Calculated properties

[BLYP] SiGe3N4O2 [P1, no. 1] (remark: doubtful: it includes the strain energy of another functional's geometry): ΔE_mix vs. Cmc21 Si2N2O and Cmc21 Ge2N2O = 3.822 meV atom⁻¹
[HSE06] Si3GeN4O2 [P1, no. 1] (remark: doubtful: it includes the strain energy of another functional's geometry): ΔE_mix vs. Cmc21 Si2N2O and Cmc21 Ge2N2O = 1.786 meV atom⁻¹
[r2SCAN+D3(BJ)] SiGeN2O [P21, no. 4] (remark: doubtful: it includes the strain energy of another functional's geometry): ΔE_mix vs. Cmc21 Si2N2O and Cmc21 Ge2N2O = 2.766 meV atom⁻¹